Computed values

the gas-phase dissociation Si(NHtBu) → Si + NHtBu by r2SCAN-D4//ωB97X-D3(BJ) (remark: not checked against measurements) -> bond strength (BDE, 0 K) 4.08 eV
the gas-phase dissociation Ru(NMe2)3 → Ru(NMe2)2 + NMe2 by ωB97M-V//ωB97X-D3(BJ) (remark: not checked against measurements) -> bond strength (BDE, 0 K) 2.96 eV
Cl atom loss from gaseous ScCl2Br to form ScClBr by CCSD(T)//ωB97X-D3(BJ) (remark: not checked against measurements) -> bond strength (BDE, 0 K) 5.41 eV
F atom loss from gaseous TiF2(OH) to form TiF(OH) by B2GP-PLYP-D3(BJ)//ωB97X-D3(BJ) (remark: not checked against measurements) -> bond strength (BDE, 0 K) 6.32 eV
gas-phase dissociation SbH2(NEtMe) → SbH2 + NEtMe by ωB97M-V//ωB97X-D3(BJ) (remark: not checked against measurements) -> bond strength (BDE, 0 K) 1.98 eV
the gas-phase dissociation FeBr(CO) → FeBr + CO by CCSD(T)//ωB97X-D3(BJ) (remark: not checked against measurements; a ground state's spin is unsure) -> bond strength (BDE, 0 K) 1.62 eV
gas-phase dissociation Zr(OMe)4(NH3) → Zr(OMe)3(NH3) + OCH3 by r2SCAN-D4//ωB97X-D3(BJ) (remark: not checked against measurements) -> bond strength (BDE, 0 K) 4.59 eV
H atom loss from gaseous NiHI to form NiI by PBE0-D3(BJ)//ωB97X-D3(BJ) (remark: not checked against measurements) -> bond strength (BDE, 0 K) 2.17 eV
the gas-phase dissociation MeNHNH2 → NHMe + NH2, parent molecule: methylhydrazine by r2SCAN-D4//ωB97X-D3(BJ) (remark: not checked against measurements) -> bond strength (BDE, 0 K) 2.36 eV
gas-phase dissociation Zr(MeCp)2Me → Zr(MeCp)2 + CH3 by ωB97M-V//ωB97X-D3(BJ) (remark: not checked against measurements) -> bond strength (BDE, 0 K) 3.03 eV
gas-phase dissociation ZnEt(NMe2) → Zn(NMe2) + C2H5 by r2SCAN-D4//ωB97X-D3(BJ) (remark: not checked against measurements) -> bond strength (BDE, 0 K) 2.73 eV
the gas-phase dissociation GeMe(vinyl) → Ge(vinyl) + CH3 by CCSD(T)//ωB97X-D3(BJ) (remark: not checked against measurements) -> bond strength (BDE, 0 K) 2.78 eV
I atom loss from gaseous WO2I to form WO2 by PBE0-D3(BJ)//ωB97X-D3(BJ) (remark: not checked against measurements) -> bond strength (BDE, 0 K) 3.53 eV
gas-phase dissociation AsMe2(iPr) → AsMe2 + iPr by B2GP-PLYP-D3(BJ)//ωB97X-D3(BJ) (remark: not checked against measurements) -> bond strength (BDE, 0 K) 2.50 eV
the gas-phase dissociation ZnCpCl → ZnCp + Cl by PBE0-D3(BJ)//ωB97X-D3(BJ) (remark: not checked against measurements) -> bond strength (BDE, 0 K) 4.32 eV
F atom loss from gaseous C2F2 to form C2F, parent molecule: difluoroacetylene by r2SCAN-D4//ωB97X-D3(BJ) (remark: not checked against measurements) -> bond strength (BDE, 0 K) 5.21 eV
gas-phase dissociation Si(OMe)4 → Si(OMe)3 + OCH3 by r2SCAN-D4//ωB97X-D3(BJ) (remark: not checked against measurements) -> bond strength (BDE, 0 K) 4.96 eV
gas-phase dissociation SiH(NHtBu)2 → SiH(NHtBu) + NHtBu by ωB97M-V//ωB97X-D3(BJ) (remark: not checked against measurements) -> bond strength (BDE, 0 K) 2.36 eV
the gas-phase dissociation NiCl2(SMe2) → NiCl(SMe2) + Cl by PBE0-D3(BJ)//ωB97X-D3(BJ) (remark: not checked against measurements) -> bond strength (BDE, 0 K) 3.25 eV
the gas-phase dissociation GeCl3(OCH2CF3) → GeCl2(OCH2CF3) + Cl by r2SCAN-D4//ωB97X-D3(BJ) (remark: not checked against measurements) -> bond strength (BDE, 0 K) 3.70 eV
the gas-phase dissociation Co(SiCl3)(CO)2 → Co(CO)2 + SiCl3 by ωB97M-V//ωB97X-D3(BJ) (remark: not checked against measurements; the double hybrid and the other functionals disagree; a ground state's spin is unsure) -> bond strength (BDE, 0 K) 2.31 eV
gas-phase Co(SiH3)(CO) fragmentation yielding Co(CO) and SiH3 by ωB97M-V//ωB97X-D3(BJ) (remark: not checked against measurements; spin-contaminated) -> bond strength (BDE, 0 K) 2.80 eV
the gas-phase dissociation MoH3 → MoH2 + H by B2GP-PLYP-D3(BJ)//ωB97X-D3(BJ) (remark: not checked against measurements) -> bond strength (BDE, 0 K) 2.37 eV
F atom loss from gaseous RhH2F to form RhH2 by CCSD(T)//ωB97X-D3(BJ) (remark: not checked against measurements; a species has a lower, rearranged form) -> bond strength (BDE, 0 K) 3.69 eV